TASK on r²SCAN geometries gives germanium (space group Fd-3m) substitutionally doped with beryllium to 6.8×10²⁰ atoms/cm³ (1.56 atomic percent) (neutral dopants on a regular lattice, r2SCAN cell of the dopant-free crystal, SOC off, L valley used for the CBM) (remark: not checked against measurements) a Fermi level below the valence band edge (undoped host with as many holes in jellium) of 0.539 eV.

r²SCAN ΔSCF on r²SCAN+rVV10 geometries predicts that a C atom (in C2H3O; bonded to 3 H and C) of reacted acetic acid (split into C2H3O (on O and Pt) and OH (on Pt)) on Pt(111), with a quarter layer of O in fcc hollows (2×2) (coverage 0.94 per nm²) (remark: not checked against measurements; other products may be lower) has a core-level C 1s binding-energy shift (relative to C bonded to 3 H and C in gaseous AcOH, after adding the adsorbate-free surface's work function) of -1.36 eV, an initial-state part of the C 1s shift (relative to C bonded to 3 H and C in gaseous AcOH, after adding the adsorbate-free surface's work function) of 0.60 eV and a final-state (screening) part of the C 1s shift (relative to C bonded to 3 H and C in gaseous AcOH, after adding the adsorbate-free surface's work function) of -1.96 eV.

DD-r²SCAN gives B_C in 3C-carborundum (F-43m, No. 216) (N↑ − N↓ equivalent to 1 μB at q = 0 and 0 μB at q = -1) (remark: the carrier changes its orbital on the way; from an extrapolated curve; such barriers missed their lab check, and real ones can be far lower) a classical capture barrier from the configuration-coordinate curves (hole capture at charge -1) of 0.16 eV.

rev-vdW-DF2 gives atomic Cl adsorbed on Si-terminated CoSi2(111) precovered with 3.4 (EtCp) per nm² (1.49 nm² cell) (remark: this method missed its lab check on clean surfaces; the layer rearranges into a lower form than its reference) an adsorption energy (negative if bound) of -2.93 eV.